Ra2CeIrO6 [Fm-3m] / r2SCAN / imaginary part of the dielectric constant due to interband transitions at 3 eV 0.74 / imaginary part of the dielectric constant due to interband transitions at 5 eV 2.1
ScIrH3 [#63] / r2SCAN / imaginary part of the dielectric constant due to interband transitions at 3 eV 15 / imaginary part of the dielectric constant due to interband transitions at 5 eV 9.2
MnCoRh4Ga2 [#123] / r2SCAN / imaginary part of the dielectric constant due to interband transitions at 3 eV 16 / imaginary part of the dielectric constant due to interband transitions at 5 eV 6.6
YMgPt4 [F-43m] / r2SCAN / imaginary part of the dielectric constant due to interband transitions at 0.5 eV 27 / imaginary part of the dielectric constant due to interband transitions at 0.75 eV 65 / imaginary part of the dielectric constant due to interband transitions at 1 eV 57 / imaginary part of the dielectric constant due to interband transitions at 1.25 eV 24 / imaginary part of the dielectric constant due to interband transitions at 1.5 eV 19 / imaginary part of the dielectric constant due to interband transitions at 2 eV 19
Sr2InBi4 [#115] / r²SCAN+rVV10 / imaginary part of the dielectric constant due to interband transitions at 0.5 eV 36 / imaginary part of the dielectric constant due to interband transitions at 0.75 eV 12 / imaginary part of the dielectric constant due to interband transitions at 1 eV 4.1 / imaginary part of the dielectric constant due to interband transitions at 1.25 eV 5.4 / imaginary part of the dielectric constant due to interband transitions at 1.5 eV 5.2 / imaginary part of the dielectric constant due to interband transitions at 2 eV 6.1
MgHfCo2 [#123] / r2SCAN / imaginary part of the dielectric constant due to interband transitions at 3 eV 12 / imaginary part of the dielectric constant due to interband transitions at 5 eV 9.8
Ni4CuGe [#12] / r2SCAN / imaginary part of the dielectric constant due to interband transitions at 0.5 eV 83 / imaginary part of the dielectric constant due to interband transitions at 0.75 eV 53 / imaginary part of the dielectric constant due to interband transitions at 1 eV 41 / imaginary part of the dielectric constant due to interband transitions at 1.25 eV 28 / imaginary part of the dielectric constant due to interband transitions at 1.5 eV 21 / imaginary part of the dielectric constant due to interband transitions at 2 eV 15
CrB-type niobium monoboride / r2SCAN / imaginary part of the dielectric constant due to interband transitions at 0.5 eV 36 / imaginary part of the dielectric constant due to interband transitions at 0.75 eV 36 / imaginary part of the dielectric constant due to interband transitions at 1 eV 33 / imaginary part of the dielectric constant due to interband transitions at 1.25 eV 33 / imaginary part of the dielectric constant due to interband transitions at 1.5 eV 29 / imaginary part of the dielectric constant due to interband transitions at 2 eV 21